r2SCAN predicts that Ti2MoCu in P4/mmm (remark: the crystal is unstable) has a −ΔE_rxn for H2 uptake of 1.61 eV per molecule.

HSE06 gives TlSr2SbO6 in R-3 a computed smallest valence-to-conduction band separation at the same k-point of 2.35 eV.

r²SCAN+U predicts that copper(II) orthoarsenate in P-1 has a largest atomic magnetic moment of 0.74 μB, a μ0M of 0.00 T and an energy of the lowest non-ferromagnetic order relative to the ferromagnetic state of -13 meV per magnetic atom.

r²SCAN+rVV10 with independent particles and HSE06's gap, where absorption reaches 1 per μm gives Ga2GeSe in I-42d (gap: HSE06, wavelength: 589, thickness: 500) an absorption onset (α = 1 μm⁻¹) of 1.33 eV.